At the GGA-PBEsol level, orthorhombic ordered Ba0.5Ca0.5Au [Pmmn, No. 59] shows a phonon-limited electrical resistivity at 300 K in the lowest-resistivity direction of 16.20 μΩ-cm, a ratio of the resistivity along the least conductive direction to that along the most conductive of 3.33, a Ziman resistivity ρe-ph at T = 77 K of 5.19 μΩ-cm, a relative temperature coefficient of the electron-phonon resistivity, d(ln ρ)/dT, at 300 K of 0.34 % per K, a τ_Drude(300 K) of 15.3 fs and an unscreened plasma energy ħω_p calculated with the PBEsol functional of 3.69 eV. At the GGA-PBEsol level, hexagonal ThAuSi [P-6m2, No. 187] shows a phonon-limited electrical resistivity at 300 K in the lowest-resistivity direction of 78.22 μΩ-cm, a ratio of the resistivity along the least conductive direction to that along the most conductive of 1.28, a Ziman resistivity ρe-ph at T = 77 K of 19.39 μΩ-cm, a relative temperature coefficient of the electron-phonon resistivity, d(ln ρ)/dT, at 300 K of 0.35 % per K, a τ_Drude(300 K) of 4.2 fs and an unscreened plasma energy ħω_p calculated with the PBEsol functional of 3.56 eV. According to GGA-PBEsol, hexagonal SrNi2Si [P63/mmc, No. 194] has a phonon-limited electrical resistivity at 300 K in the lowest-resistivity direction of 8.43 μΩ-cm, a ratio of the resistivity along the least conductive direction to that along the most conductive of 14.65, a Ziman resistivity ρe-ph at T = 77 K of 1.77 μΩ-cm, a relative temperature coefficient of the electron-phonon resistivity, d(ln ρ)/dT, at 300 K of 0.37 % per K, a τ_Drude(300 K) of 13.3 fs and an unscreened plasma energy ħω_p calculated with the PBEsol functional of 5.49 eV. According to r²SCAN, trigonal NaSrAg2As2 [P-3m1, No. 164] has a phonon-limited electrical resistivity at 300 K in the lowest-resistivity direction of 16.53 μΩ-cm, a ratio of the resistivity along the least conductive direction to that along the most conductive of 26.60, a Ziman resistivity ρe-ph at T = 77 K (r²SCAN) of 4.64 μΩ-cm, a phonon-limited temperature coefficient of resistivity α (r2SCAN, 300 K) of 0.351 % per K, a r2SCAN Drude scattering time τ at 300 K of 16.0 fs and a r2SCAN plasma frequency of 3.55 eV. According to GGA-PBEsol, cubic AcPd3 [Pm-3m, No. 221] has a phonon-limited electrical resistivity at 300 K in the lowest-resistivity direction of 6.60 μΩ-cm, a ratio of the resistivity along the least conductive direction to that along the most conductive of 1.00, a Ziman resistivity ρe-ph at T = 77 K of 1.34 μΩ-cm, a relative temperature coefficient of the electron-phonon resistivity, d(ln ρ)/dT, at 300 K of 0.345 % per K, a τ_Drude(300 K) of 33.3 fs and an unscreened plasma energy ħω_p calculated with the PBEsol functional of 4.72 eV. According to GGA-PBEsol, gamma′-Fe3PtN has a phonon-limited electrical resistivity at 300 K in the lowest-resistivity direction of 23.37 μΩ-cm, an average transport spin polarization P (phonon scattering only) of 54 %, an unsigned mean current spin polarisation with phonon scattering alone of 54 % and a highest spin polarisation of the phonon-limited conductivity along any direction of 54 %. At the GGA-PBEsol level, Ti6Si2B [P-62m] shows a phonon-limited electrical resistivity at 300 K in the lowest-resistivity direction of 13.93 μΩ-cm, a ratio of the resistivity along the least conductive direction to that along the most conductive of 4.86, a Ziman resistivity ρe-ph at T = 77 K of 2.59 μΩ-cm, a relative temperature coefficient of the electron-phonon resistivity, d(ln ρ)/dT, at 300 K of 0.41 % per K, a τ_Drude(300 K) of 19.6 fs and an unscreened plasma energy ħω_p calculated with the PBEsol functional of 2.90 eV. According to r²SCAN, tetragonal NaMg2PdPt2 [P4/mmm, No. 123] has a phonon-limited electrical resistivity at 300 K in the lowest-resistivity direction of 3.49 μΩ-cm, a ratio of the resistivity along the least conductive direction to that along the most conductive of 2.33, a Ziman resistivity ρe-ph at T = 77 K (r²SCAN) of 0.89 μΩ-cm, a phonon-limited temperature coefficient of resistivity α (r2SCAN, 300 K) of 0.349 % per K, a r2SCAN Drude scattering time τ at 300 K of 25.4 fs and a r2SCAN plasma frequency of 6.69 eV. According to GGA-PBEsol, HfTa3C4 [R-3m] has a phonon-limited electrical resistivity at 300 K in the lowest-resistivity direction of 20.30 μΩ-cm, a ratio of the resistivity along the least conductive direction to that along the most conductive of 1.04 and a resistivity of a square wire of width 8 nm at 300 K of 33.6 μΩ-cm. According to r²SCAN, tetragonal LiNiP [P4/nmm, No. 129] has a phonon-limited electrical resistivity at 300 K in the lowest-resistivity direction of 26.76 μΩ-cm. At the r²SCAN level, tetragonal SrNiN [P42/mmc, No. 131] shows a phonon-limited electrical resistivity at 300 K in the lowest-resistivity direction of 3.35 μΩ-cm, a ratio of the resistivity along the least conductive direction to that along the most conductive of 33.42, a Ziman resistivity ρe-ph at T = 77 K (r²SCAN) of 0.52 μΩ-cm, a phonon-limited temperature coefficient of resistivity α (r2SCAN, 300 K) of 0.44 % per K, a r2SCAN Drude scattering time τ at 300 K of 68.3 fs and a r2SCAN plasma frequency of 3.81 eV. At the GGA-PBEsol level, orthorhombic Ca2TlN [Cmcm, No. 63] shows a phonon-limited electrical resistivity at 300 K in the lowest-resistivity direction of 46.81 μΩ-cm, a ratio of the resistivity along the least conductive direction to that along the most conductive of 47.90, a Ziman resistivity ρe-ph at T = 77 K of 19.34 μΩ-cm, a relative temperature coefficient of the electron-phonon resistivity, d(ln ρ)/dT, at 300 K of 0.343 % per K, a τ_Drude(300 K) of 5.7 fs and an unscreened plasma energy ħω_p calculated with the PBEsol functional of 3.19 eV. At the GGA-PBEsol level, orthorhombic SrAg2 [Imma, No. 74] shows a phonon-limited electrical resistivity at 300 K in the lowest-resistivity direction of 7.57 μΩ-cm, a ratio of the resistivity along the least conductive direction to that along the most conductive of 1.57, a Ziman resistivity ρe-ph at T = 77 K of 1.97 μΩ-cm, a relative temperature coefficient of the electron-phonon resistivity, d(ln ρ)/dT, at 300 K of 0.34 % per K, a τ_Drude(300 K) of 25.4 fs and an unscreened plasma energy ħω_p calculated with the PBEsol functional of 4.53 eV. At the GGA-PBEsol level, orthorhombic LiBaSn2 [Cmcm, No. 63] shows a phonon-limited electrical resistivity at 300 K in the lowest-resistivity direction of 52.95 μΩ-cm, a ratio of the resistivity along the least conductive direction to that along the most conductive of 6.81, a Ziman resistivity ρe-ph at T = 77 K of 18.32 μΩ-cm, a relative temperature coefficient of the electron-phonon resistivity, d(ln ρ)/dT, at 300 K of 0.34 % per K, a τ_Drude(300 K) of 3.6 fs and an unscreened plasma energy ħω_p calculated with the PBEsol functional of 4.15 eV. According to r²SCAN, orthorhombic YCu3Ga2 [Cmmm, No. 65] has a phonon-limited electrical resistivity at 300 K in the lowest-resistivity direction of 11.07 μΩ-cm, a ratio of the resistivity along the least conductive direction to that along the most conductive of 1.31, a Ziman resistivity ρe-ph at T = 77 K (r²SCAN) of 2.10 μΩ-cm, a phonon-limited temperature coefficient of resistivity α (r2SCAN, 300 K) of 0.356 % per K, a r2SCAN Drude scattering time τ at 300 K of 11.5 fs and a r2SCAN plasma frequency of 5.88 eV. According to GGA-PBEsol, HfTiGa2 [P4/mmm] has a phonon-limited electrical resistivity at 300 K in the lowest-resistivity direction of 16.59 μΩ-cm, a ratio of the resistivity along the least conductive direction to that along the most conductive of 2.02, a Ziman resistivity ρe-ph at T = 77 K of 3.37 μΩ-cm, a relative temperature coefficient of the electron-phonon resistivity, d(ln ρ)/dT, at 300 K of 0.36 % per K, a τ_Drude(300 K) of 8.9 fs and an unscreened plasma energy ħω_p calculated with the PBEsol functional of 5.26 eV. At the GGA-PBEsol level, orthorhombic Ca2Pt2Al [Immm, No. 71] shows a phonon-limited electrical resistivity at 300 K in the lowest-resistivity direction of 6.91 μΩ-cm, a ratio of the resistivity along the least conductive direction to that along the most conductive of 3.69, a Ziman resistivity ρe-ph at T = 77 K of 2.17 μΩ-cm, a relative temperature coefficient of the electron-phonon resistivity, d(ln ρ)/dT, at 300 K of 0.36 % per K, a τ_Drude(300 K) of 17.6 fs and an unscreened plasma energy ħω_p calculated with the PBEsol functional of 4.64 eV. According to GGA-PBEsol, tetragonal YCdSn [I4/mmm, No. 139] has a phonon-limited electrical resistivity at 300 K in the lowest-resistivity direction of 12.98 μΩ-cm, a ratio of the resistivity along the least conductive direction to that along the most conductive of 2.61, a Ziman resistivity ρe-ph at T = 77 K of 2.97 μΩ-cm, a relative temperature coefficient of the electron-phonon resistivity, d(ln ρ)/dT, at 300 K of 0.352 % per K, a τ_Drude(300 K) of 21.2 fs and an unscreened plasma energy ħω_p calculated with the PBEsol functional of 3.76 eV. According to GGA-PBEsol, hexagonal YbHg2 [P6/mmm, No. 191] has a phonon-limited electrical resistivity at 300 K in the lowest-resistivity direction of 16.03 μΩ-cm, a ratio of the resistivity along the least conductive direction to that along the most conductive of 1.76, a Ziman resistivity ρe-ph at T = 77 K of 5.34 μΩ-cm, a relative temperature coefficient of the electron-phonon resistivity, d(ln ρ)/dT, at 300 K of 0.34 % per K, a τ_Drude(300 K) of 12.2 fs and an unscreened plasma energy ħω_p calculated with the PBEsol functional of 4.22 eV. According to GGA-PBEsol, CaRu2As2 [I4/mmm] has a phonon-limited electrical resistivity at 300 K in the lowest-resistivity direction of 14.17 μΩ-cm, a ratio of the resistivity along the least conductive direction to that along the most conductive of 1.85, a Ziman resistivity ρe-ph at T = 77 K of 3.33 μΩ-cm, a relative temperature coefficient of the electron-phonon resistivity, d(ln ρ)/dT, at 300 K of 0.36 % per K, a τ_Drude(300 K) of 16.5 fs and an unscreened plasma energy ħω_p calculated with the PBEsol functional of 3.82 eV. At the GGA-PBEsol level, trigonal Y3CS2 [P-3m1, No. 164] shows a phonon-limited electrical resistivity at 300 K in the lowest-resistivity direction of 22.23 μΩ-cm, a ratio of the resistivity along the least conductive direction to that along the most conductive of 1.02, a Ziman resistivity ρe-ph at T = 77 K of 2.72 μΩ-cm, a relative temperature coefficient of the electron-phonon resistivity, d(ln ρ)/dT, at 300 K of 0.39 % per K, a τ_Drude(300 K) of 11.3 fs and an unscreened plasma energy ħω_p calculated with the PBEsol functional of 4.41 eV. According to GGA-PBEsol, RhHgCd [P4/mmm] has a phonon-limited electrical resistivity at 300 K in the lowest-resistivity direction of 4.99 μΩ-cm, a ratio of the resistivity along the least conductive direction to that along the most conductive of 1.90, a Ziman resistivity ρe-ph at T = 77 K of 1.20 μΩ-cm, a relative temperature coefficient of the electron-phonon resistivity, d(ln ρ)/dT, at 300 K of 0.35 % per K, a τ_Drude(300 K) of 30.7 fs and an unscreened plasma energy ħω_p calculated with the PBEsol functional of 5.19 eV. At the GGA-PBEsol level, hexagonal ordered TlTa0.5Nb0.5Se2 [P-6m2, No. 187] shows a phonon-limited electrical resistivity at 300 K in the lowest-resistivity direction of 129.46 μΩ-cm, a ratio of the resistivity along the least conductive direction to that along the most conductive of 1.69 and a resistivity of a square wire of width 8 nm at 300 K of 197.3 μΩ-cm. At the r²SCAN level, trigonal PdTeSe [P3m1, No. 156] shows a phonon-limited electrical resistivity at 300 K in the lowest-resistivity direction of 24.89 μΩ-cm.